Calculated properties

SrZn4Si3 (space group P4/mmm) by DFT (PBEsol) => electronic density of states near the Fermi level (within about 0.4 eV) 0.223 states/eV per atom